Within HSE06 hybrid DFT, SnHgAg₂Te₃S in Cm is found to have a theoretical direct band gap of 0.56 eV.
KLi₂P (potassium lithium phosphide) in Pmmn was studied in r2SCAN+rVV10, where its density equals 1.63 g/cc, its energy above the convex hull of competing phases equals -12 meV/atom and its E_coh equals 2.59 eV atom⁻¹.
Pd₅InAl₂ intermetallic in I4/mmm was studied in r2SCAN meta-GGA, where its median-to-maximum ratio of the plasma frequencies along the three principal axes equals 0.84, its solar-weighted absorptance of a planar surface equals 34 %, its visible light transmission (VLT) at 10 nm film thickness equals 35 %, its plasmonic quality factor −ε1/ε2 at 633 nm equals 0.70, its reflectivity R(λ = 633 nm) equals 64 % and its reflectance contrast between polarisations at 633 nm equals 5 points.
ZnN₆ in C2 was studied in HSE06 hybrid DFT, where its volume per atom equals 15.1 Å3/atom.